DFT (r2SCAN) run on Co2Ni2Ir in C2/m finished: net magnetic moment = 1.24 μB/atom
r2SCAN+U run on Cs2BaNpF8 in No. 119 finished: net magnetic moment = 0.25 μB/atom
r2SCAN+rVV10 run on Rb4N2Br3 in No. 15 finished: net magnetic moment = 0.11 μB/atom
r2SCAN+U run on BiMn2PtO8 in No. 65 finished: net magnetic moment = 0.58 μB/atom
r2SCAN+U run on Mn3Cr3Sn2O16 in No. 8 finished: net magnetic moment = 0.62 μB/atom
r2SCAN+U run on CuAl2O4 in P1 finished: net magnetic moment = 0.00 μB/atom
DFT (r2SCAN) run on MnCoZn2 in No. 139 finished: net magnetic moment = 0.00 μB/atom
r2SCAN+U run on Bi2MoSbO8 in No. 65 finished: net magnetic moment = 0.00 μB/atom
DFT (r2SCAN) run on Fe4SnSb12 in No. 204 finished: net magnetic moment = 0.00 μB/atom
r2SCAN+U run on MoP2O7 in Pa-3 finished: net magnetic moment = 0.20 μB/atom
DFT (r2SCAN) run on Sr3Ca2Ga2 in No. 12 finished: net magnetic moment = 0.03 μB/atom
DFT (r2SCAN) run on Y3GeC in No. 62 finished: net magnetic moment = 0.19 μB/atom
DFT (r2SCAN) run on MnPdPtAl in No. 216 finished: net magnetic moment = 0.00 μB/atom
r2SCAN+U run on MnGa2AsO8 in No. 65 finished: net magnetic moment = 0.19 μB/atom
DFT (r2SCAN) run on Mn4SnSb3 in No. 187 finished: net magnetic moment = 1.81 μB/atom
DFT (r2SCAN) run on V3GeC2 in No. 194 finished: net magnetic moment = 0.00 μB/atom
r2SCAN+U run on ScMoF6 in No. 225 finished: net magnetic moment = 0.00 μB/atom
r2SCAN+rVV10 run on AmS3 in No. 11 finished: net magnetic moment = 0.00 μB/atom
DFT (r2SCAN) run on Ce3Ag4Ge4 in No. 71 finished: net magnetic moment = 0.00 μB/atom
DFT (r2SCAN) run on Y4AgIn in No. 123 finished: net magnetic moment = 0.42 μB/atom
r2SCAN+rVV10 run on Rb2Y2US6 in C2/m finished: net magnetic moment = 0.00 μB/atom
r2SCAN+U+rVV10 run on NaCrGe2Cl8 in P-1 finished: net magnetic moment = 0.25 μB/atom
r2SCAN+U+rVV10 run on RbPb2VCl8 in No. 10 finished: net magnetic moment = 0.00 μB/atom
r2SCAN+rVV10 run on Cs2YNpSe4 in No. 10 finished: net magnetic moment = 0.00 μB/atom
r2SCAN+U+rVV10 run on CsMnCl4 in C2/m finished: net magnetic moment = 0.00 μB/atom
r2SCAN+rVV10 run on NH4Gd(C2O4)2·H2O in No. 13 finished: net magnetic moment = 0.33 μB/atom
DFT (r2SCAN) run on Ca2CuO2Cl2 in I4/mmm finished: net magnetic moment = 0.00 μB/atom
DFT (r2SCAN) run on Hf2TiS4 in No. 12 finished: net magnetic moment = 0.00 μB/atom
DFT (r2SCAN) run on LaY in No. 59 finished: net magnetic moment = 0.00 μB/atom
DFT (r2SCAN) run on Y5Sc4Al4 in C2/m finished: net magnetic moment = 0.00 μB/atom
r2SCAN+U run on AcCrOsO6 in P312 finished: net magnetic moment = 0.00 μB/atom
DFT (r2SCAN) run on RbCoNbSe3 in No. 11 finished: net magnetic moment = 0.00 μB/atom